First-principles data

| Formula | Case | Theory | Remark | Result |
|---|---|---|---|---|
| interstitial O near the SiO2/Si0.75Ge0.25(001) interface, with Si0.75Ge0.25 strained to match Si | 1.8 Å into the Si0.75Ge0.25 from interface 1, bonded to 2 Si at charge 0, bonded to 2 Si at charge -2, Fermi level at the VBM of Si0.75Ge0.25, against O2 molecules | hybrid DFT (HSE06) | one site in one model; its depth differs with its charge; not checked against measurements | formation energy for a defect charge of -2 1.07 eV |
| Si(CH3)(CHCH2) adsorbed on Al/Cu-terminated θ-CuAl2 (101) slab | - | r2SCAN+rVV10//rev-vdW-DF2 | the same calculation in rev-vdW-DF2 missed its lab check; the surface itself rearranges | formation energy E_f with respect to gaseous CH4, SiH4 and H2 2.41 eV |
| N vacancy near the interface of SiO2 on Si3N4 (model 2) | 2.2 Å into the amorphous Si3N4 from interface 2, at a site bonded to 3 Si, Fermi level at the VBM of amorphous Si3N4, against N2 molecules | DFT (r2SCAN) | one site in one model; not checked against measurements | formation energy for a defect charge of +1 1.47 eV; formation energy for a defect charge of 0 3.81 eV; formation energy for a defect charge of -1 5.85 eV; formation energy for a defect charge of -2 9.62 eV |
| CHCHCH on η2-CuAl(001), Al/Cu termination, axes chosen so that b < c < a | - | r2SCAN+rVV10//rev-vdW-DF2 | the same calculation in rev-vdW-DF2 missed its lab check | formation energy referenced to gas-phase CH4 and H2 3.64 eV |
| COOH on the (110) surface of molybdenum precovered with 1.7 C6H6 species per nm² | 1.75 nm² cell | RPBE//rev-vdW-DF2 | the same calculation in rev-vdW-DF2 missed its lab check on clean surfaces | formation energy E_f with respect to gaseous H2O, CH4 and H2 1.58 eV |
| near-interface O vacancy in HfO2/GaAs(110) | 3.2 Å into the amorphous HfO2 from interface 1, the upper (110) face of GaAs against HfO2, at a site bonded to 4 Hf, Fermi level at the VBM of GaAs, against O2 molecules | HISS | one site in one model; a lower structure may be missing; not checked against measurements | formation energy for a defect charge of +2 5.57 eV |
| N vacancy near the SiO2/polar-GaN interfaces | 0.7 Å into the GaN from interface 2, the N face, (000-1), of GaN against SiO2, at a site bonded to 3 Ga + 1 Si, Fermi level at the VBM of GaN, against N2 molecules | hybrid DFT (HSE06) | one site in one model; the defect moves or rebonds away from this site; includes a wider rearrangement of the stack; not checked against measurements | formation energy for a defect charge of +3 -2.55 eV |
| Hf on Si's site near the interface of monoclinic HfO2(001) on amorphous SiO2 | 6.3 Å into the amorphous SiO2 from interface 2, at a site bonded to 4 O, Fermi level at the VBM of monoclinic HfO2, against hcp Hf and Si | hybrid DFT (HSE06) | one site in one model; a hybrid's energy for a metal is a doubtful reference; not checked against measurements | formation energy for a defect charge of 0 -0.78 eV |
| AlCp adsorbed on Al-terminated NiAl(100) | - | rev-vdW-DF2 | this method missed its lab check; an adsorbate's ring lies on the surface, and has nearly left its metal | formation energy (against AlCp(g)) -2.57 eV; formation energy, ΔE_form, using solid Al, CH4 gas and H2 gas as references 4.15 eV |
| near-interface oxygen vacancy in a-La2O3/a-HfO2 | 5.2 Å into the amorphous HfO2 from interface 2, at a site bonded to 3 Hf, Fermi level at the VBM of amorphous La2O3, against O2 molecules | hybrid DFT (HSE06) | one site in one model; not converged with the cell's size; not checked against measurements | formation energy for a defect charge of 0 6.26 eV |
| Al(CH3)Cl adsorbed on Al-terminated Al3Ta(110) precovered with 9.3 C per nm² | 1.4 nm² cell | r2SCAN+rVV10//rev-vdW-DF2 | the same calculation in rev-vdW-DF2 missed its lab check on clean surfaces; the surface itself rearranges; the layer rearranges into a higher form than its reference, and a lower one may exist; an adsorbed state may be short-lived; the layer has a lower arrangement that the search missed; the search may have missed a lower arrangement of the layer; may include a further rebuilding of the surface | E_f (vs. Al(s), CH4(g), HCl(g), H2(g)) -2.71 eV |
| interstitial O near the interface of SiO2 on Si(001) under 1.5% biaxial tension | 5.1 Å into the amorphous SiO2 from interface 2, bonded to 1 O + 1 Si at charge 0, bonded to 2 Si at charge -2, Fermi level at the VBM of Si, against O2 molecules | DFT (r2SCAN) | one site in one model; not checked against measurements | formation energy for a defect charge of 0 1.34 eV |
| atomic N on CH2CHCHCH2-precovered Ru(0001) (2.0 CH2CHCHCH2/nm²) | 1.02 nm² cell | RPBE//rev-vdW-DF2 | the same calculation in rev-vdW-DF2 missed its lab check on clean surfaces | formation energy referenced to gas-phase NH3 and H2 0.12 eV; adsorption energy relative to that on the clean surface (positive = destabilized) 0.07 eV |
| interstitial H near the interfaces of the Hf0.5Zr0.5O2/SiO2 stack on Si(001) | 0.7 Å into the amorphous SiO2 from interface 2, the first interface of SiO2 with Hf0.5Zr0.5O2, bonded to 1 O at charge +1, bonded to 1 Hf + 1 Zr at charge -1, Fermi level at the VBM of Si, against H2 molecules | hybrid DFT (HSE06) | one site in one model; its depth differs with its charge; not checked against measurements | formation energy for a defect charge of -1 0.81 eV |
| cyclo-CCHCH2CHCHCHCHCH adsorbed on Rh(100) | - | optB88-vdW//rev-vdW-DF2 | the same calculation in rev-vdW-DF2 missed its lab check | formation energy referenced to gas-phase CH4 and H2 6.64 eV |
| molecular O2 at an interstitial site in a-Ga-Zn-O (Ga:Zn atomic ratio 5:1) | at a site beside a void where it rests at charge 0 as a triplet O2 molecule, with O bonded to no metal, and O bonded to no metal, Fermi level at the conduction band minimum, against O2 gas | DFT (r2SCAN) | a learned potential made the glass; not checked against measurements, and a related check on crystals missed; without dispersion; one site in one model | energy of formation for charge state 0 0.91 eV; energy of formation for charge state -1 0.41 eV; energy of formation for charge state -2 -0.51 eV |
| atomic H on PtSi(011) (axes b < a < c, Si-terminated) precovered with 3.8 CH3 per square nanometre | 1.58 nm² cell | r2SCAN+rVV10//rev-vdW-DF2 | the same calculation in rev-vdW-DF2 missed its lab check on clean surfaces | formation energy relative to H2(g) -0.80 eV; adsorption energy relative to that on the clean surface (positive = destabilized) 0.01 eV |
| CH3C(C)NC adsorbed on the AlCl-precovered (3.3 nm⁻²), Al/Co-terminated CoAl(110) surface | 0.91 nm² cell | optB88-vdW//rev-vdW-DF2 | the same calculation in rev-vdW-DF2 missed its lab check on clean surfaces | formation energy E_f with respect to gaseous CH4, NH3 and H2 4.45 eV |
| single H trapped at an O vacancy in amorphous In–Si–O with an In:Si cation ratio of 5:1 | mean over 5 sites with 2 In + 1 Si around the site, Fermi level at the conduction band minimum, against ½O2 and ½H2 | hybrid DFT (HSE06) | a learned potential made the glass; not checked against measurements; some of its traps are shallow in r2SCAN, and may ionise in a larger cell; at some sites another trap is over 1 eV lower | energy of formation for charge state -1 5.42 eV |
| Al vacancy near the SiO2/polar-Al0.25Ga0.75N interfaces | 5.8 Å into the Al0.25Ga0.75N from interface 1, the metal face, (0001), of Al0.25Ga0.75N against SiO2, at a site bonded to 4 N, Fermi level at the VBM of Al0.25Ga0.75N, against fcc Al | DFT (r2SCAN) | one site in one model; the defect moves or rebonds away from this site; not converged with the cell's size; an unsure charge correction; not checked against measurements | formation energy for a defect charge of +4 8.12 eV; formation energy for a defect charge of +3 7.94 eV |
| CH on Si-terminated TaSi2(10-12) with 15.7 preadsorbed Si atoms per nm² | 1.53 nm² cell | optB88-vdW//rev-vdW-DF2 | the same calculation in rev-vdW-DF2 missed its lab check on clean surfaces; the surface itself rearranges; the layer rearranges into a higher form than its reference, and a lower one may exist; an adsorbed state may be short-lived; the layer has a lower arrangement that the search missed; the layer is metastable | formation energy referenced to gas-phase CH4 and H2 0.59 eV; adsorption energy relative to that on the clean surface (positive = destabilized) -0.10 eV |
| F_O in amorphous In-Ga-Zn-O (In:Ga:Zn = 1:1:2) | at an O site originally bonded to Zn at 1.93 Å, Zn at 2.01 Å, In at 2.08 Å, Zn at 2.11 Å, Fermi level at the conduction band minimum, against ½F2 and ½O2 | DD-PBE0 | a learned potential made the glass; not checked against measurements; one site in one model; includes a lasting rearrangement of the glass | energy of formation for charge state +1 -0.56 eV |
| molybdenum vacancy near the interface of amorphous HfO2 on monolayer MoS2 | 3.1 Å into the monolayer MoS2 from interface 2, at a site bonded to 6 S, Fermi level at the VBM of monolayer MoS2, against bcc Mo | HISS | one site in one model; the carrier is trapped on other atoms nearby; a hybrid's energy for a metal is a doubtful reference; not checked against measurements | formation energy for a defect charge of 0 7.84 eV; formation energy for a defect charge of -1 8.79 eV |
| H at an interstitial site in amorphous In-Sn oxide (In:Sn = 9:1 at. ratio) | mean over 5 sites with 2 In + 1 Sn around the hydroxyl's O, Fermi level at the conduction band minimum, against ½H2 | hybrid DFT (HSE06) | a learned potential made the glass; not checked against measurements | energy of formation for charge state +1 -1.30 eV |